DFT results

Al1 Os2 Ta1 (space group Fm-3m), (110) facet, film thickness 4.4 Å / GGA-PBEsol / ⟨d_NN⟩ 2.544 angstrom / separation of the film's two opposite outermost atomic planes 2.352 angstrom / separation of the closest pair of atoms 2.519 angstrom
As1 La1 O3 (space group P21/m), (001) facet, film thickness 6.1 Å / GGA-PBE / ⟨d_NN⟩ 1.943 angstrom / separation of the film's two opposite outermost atomic planes 4.577 angstrom / separation of the closest pair of atoms 1.774 angstrom